First-principles data

Q: What does r²SCAN+U shifted to the HSE06 gap give for CaLaFeVO6 in Pc?
A: The refractive index in the long-wavelength limit is 2.26, the ε∞ is 5.11, the index of refraction n for 589 nm light is 2.38, the Δn(λ → ∞) is 0.055, the optical anisotropy Δn (589 nm) is 0.048 and the direct absorption edge (α = 1 μm⁻¹) is 2.54 eV.

Task: estimate the r²SCAN+U+rVV10 result for K2WBr2Cl4 in I4/m.
Answer: basal-plane hole effective mass 11 m₀ and hole effective mass along c 18 m₀

Task: estimate the r²SCAN+rVV10 shifted to the HSE06 gap result for C6H10INO2 in P-1.
Answer: refractive index in the long-wavelength limit 1.71, ε∞ 2.94, index of refraction n for 589 nm light 1.74, Δn(λ → ∞) 0.226, optical anisotropy Δn (589 nm) 0.250 and V-number 39

Task: estimate the r2SCAN result for KCrSnS4 in Pm.
Answer: Vzz(K) -2.47 ×10²¹ V/m², EFG asymmetry parameter η at the K site 0.40, K NQCC (absolute value) 3.60 MHz, max. NQR freq. (K) 1.84 MHz, Vzz(Cr) 0.56 ×10²¹ V/m² and EFG asymmetry parameter η at the Cr site 0.71

Task: estimate the r2SCAN result for Li7N2At in R3m.
Answer: average Bader volume per Li atom 3.6 Å3, average Bader volume per N atom 29.1 Å3 and average Bader volume per At atom 56.9 Å3

Q: What does HSE06 give for AgAl2OCl5 in Pbca?
A: The computed VBM–CBM gap is 4.98 eV.

Q: What does r2SCAN give for Cs3Au3Ga in C2/m?
A: The volume per atom is 36.7 Å³/atom.

Q: What does r2SCAN give for HfFeC in P-62m?
A: The d(log moment)/d(log volume) is 3.92 and the modulus of hydrostatic compression is 223 GPa.

Task: estimate the r²SCAN+rVV10 result for C6H8N12Zn in P-1.
Answer: B0 17 GPa

Task: estimate the r²SCAN+U result for Rb2NaMn3F12 in P-1.
Answer: elastic constant C44 21.4 GPa, elastic constant C55 21.5 GPa, elastic constant C66 16.0 GPa, elastic constant C14 -0.5 GPa, elastic constant C15 -6.1 GPa and elastic constant C16 2.6 GPa

Task: estimate the r²SCAN+rVV10 result for C10H11ClCuN4O in P-1.
Answer: mean net atomic charge of Cu from Bader analysis 1.10 e, mean net atomic charge of C from Bader analysis 0.24 e, mean net atomic charge of O from Bader analysis -0.75 e, mean net atomic charge of N from Bader analysis -0.89 e, mean net atomic charge of H from Bader analysis 0.13 e and mean net atomic charge of Cl from Bader analysis -0.66 e

Q: What does r2SCAN give for Sc4Pt2AuZn in R-3m?
A: The spectral extent of optical hyperbolicity is 0.00 eV and the avg. Im ε_inter for λ from 800 to 2500 nm is 31.